Simulation summary

crystal & space group & theory & bulk modulus B$_0$ [GPa] \\
\hline
CuAuInSn2 & P3m1 & PET-OMat-S (machine-learned potential) & 45 \\